Simulation summary

rev-vdW-DF2 gives interstitial N inside the layer in free-standing monolayer 1T-SnSe2 (remark: the same atoms are lower as another defect; such values missed their lab check) an acceptor ionization energy (0/-) of 0.55 eV, a (0/-) CTL below the CBM of 0.16 eV and a defect level ε(0/-1) with respect to the vacuum level of -5.63 eV. G0W0 from r²SCAN + r²SCAN relaxation energies predicts that the point defect Pt_Si in beta-N4Si3 (remark: spin-orbit coupling matters here, and is left out; less sure for a partly filled d or f shell; an unsure finite-size correction; the host's gap may be too narrow; not converged with the cell's size; not checked against measurements) has a (3-/4-) CTL above the VBM of 4.64 eV. DD-RSH-CAM predicts that the point defect K_W in 2H-Se2W (remark: not converged with the cell's size) has an acceptor ionization energy (0/-) of 0.51 eV and a (0/-) CTL below the CBM of 1.00 eV. r2SCAN predicts that the Si_Hf-Vac_O complex in monoclinic HfO2 (P21/c, no. 14) (energetically preferred configuration in each charge state) (remark: its two charges lie on unlike sites or axes; not checked against measurements) has a (2+/0) CTL above the VBM of 3.24 eV, a pressure coefficient of the energy separation from the VBM up to the (+2/0) level of 14 meV/GPa and a d[E_C − ε(+2/0)]/dP of -9 meV/GPa. dielectric-dependent range-separated hybrid r²SCAN gives Pt-site Ru in free-standing 1T-PtSe2 single layer (remark: such values missed their lab check) a (+/0) CTL above the VBM of 0.28 eV, a donor ionization energy (+/0) of 2.20 eV, a defect level ε(+1/0) with respect to the vacuum level of -6.17 eV, an acceptor ionization energy (0/-) of 1.38 eV, a (0/-) CTL below the CBM of 1.09 eV and a defect level ε(0/-1) with respect to the vacuum level of -5.06 eV. r2SCAN gives O-site N in amorphous Ga-Zn mixed oxide ([Ga]:[Zn] = 1:5) (O site, d(O–Zn) = 1.85, 1.94, 2.02, 2.44 Å in the pristine structure) (remark: a learned potential made the glass; not checked against measurements, and a related check on crystals missed; one site in one model; includes a lasting rearrangement of the glass) a (+/-) CTL above the VBM of 0.65 eV. r²SCAN with HSE06 band edges predicts that the point defect Ru_Y in Al3N4Y (Cm, no. 8) (alloy with an ordered atomic arrangement) (remark: less sure for a partly filled d or f shell; the host's gap may be too narrow) has a (2+/+) CTL above the VBM of 1.30 eV, a (2+/+) CTL below the CBM of 2.41 eV, a (+/0) CTL above the VBM of 2.25 eV, a donor ionization energy (+/0) of 1.46 eV, an acceptor ionization energy (0/-) of 3.26 eV and a (0/-) CTL below the CBM of 0.45 eV. dielectric-dependent range-separated hybrid r²SCAN gives Al on Te's site in free-standing monolayer 2H-MoTe2 (remark: such values missed their lab check) a (+/0) CTL above the VBM of 0.17 eV, a donor ionization energy (+/0) of 1.73 eV, a defect level ε(+1/0) with respect to the vacuum level of -5.23 eV, an acceptor ionization energy (0/-) of 0.88 eV, a (0/-) CTL below the CBM of 1.02 eV and a defect level ε(0/-1) with respect to the vacuum level of -4.52 eV. dielectric-dependent range-separated hybrid r²SCAN gives an adatom of Au on the S face on free-standing monolayer WSSe (Janus 2H) (remark: such values missed their lab check) a (+/0) CTL above the VBM of 0.83 eV, a donor ionization energy (+/0) of 1.93 eV, a defect level ε(+1/0) with respect to the vacuum level of -5.28 eV, an acceptor ionization energy (0/-) of 2.48 eV, a (0/-) CTL below the CBM of 0.29 eV and a defect level ε(0/-1) with respect to the vacuum level of -3.64 eV. r2SCAN gives the point defect Be_C in 4H-CSi (energetically preferred configuration in each charge state) (remark: the same atoms are lower as another defect; the spin is unsure; not checked against measurements) an acceptor ionization energy (0/-) of 1.38 eV, a pressure coefficient of the energy separation from the VBM up to the (0/-1) level of 3 meV/GPa and a d[E_C − ε(0/-1)]/dP of -1 meV/GPa. When CSi (6H, P63mc) is measured, the defect level above the valence band is 0.6 eV (for Be, acceptor). DD-RSH-CAM + a hydrogenic model with r²SCAN's band mass predicts that the point defect Ag_i in romarchite (OSn) (remark: an unsure finite-size correction; a lower state may be missing; less sure for a partly filled d or f shell; the host's gap may be too wide; this method missed its lab check) has a (+/0) CTL above the VBM of 0.49 eV and a donor ionization energy (+/0) of 0.01 eV. HSE06 predicts that Y on Sn's site in rutile SnO2 (P42/mnm) (in its lowest form at each charge) (remark: not checked against measurements) has a (+/0) CTL above the VBM of 0.31 eV, a pressure coefficient of the energy separation from the VBM up to the (+1/0) level of -4 meV/GPa and a d[E_C − ε(+1/0)]/dP of 59 meV/GPa. G0W0 from r²SCAN + r²SCAN relaxation energies gives interstitial N in α-quartz SiO2 (P3221) (remark: a lower state may be missing; the host's gap may be too narrow; not converged with the cell's size; not checked against measurements) a (+/0) CTL above the VBM of 2.90 eV and an acceptor ionization energy (0/-) of 5.84 eV. r²SCAN+rVV10 on r²SCAN geometries gives Mg_i in a-Si:H ([H] = 10 at.%) (mean over the most stable site of each cell) (remark: not checked against measurements; a learned potential made the glass) a (2+/0) CTL above the VBM of 0.22 eV. r²SCAN+rVV10 on r²SCAN geometries predicts that an extra In atom in amorphous SiO2 (mean over cells' lowest sites) (remark: not checked against measurements; a learned potential made the glass) has a (3+/+) CTL above the VBM of 0.12 eV and a (+/0) CTL above the VBM of 4.86 eV. r²SCAN+rVV10 + spin-orbit coupling predicts that B adatom on a freestanding 2H-WS2 monolayer (remark: the same atoms are lower as another defect; such values missed their lab check) has a (+/0) CTL above the VBM of 0.84 eV, a donor ionization energy (+/0) of 0.87 eV, a defect level ε(+1/0) with respect to the vacuum level of -4.88 eV, an acceptor ionization energy (0/-) of 1.67 eV, a (0/-) CTL below the CBM of 0.04 eV and a defect level ε(0/-1) with respect to the vacuum level of -4.05 eV.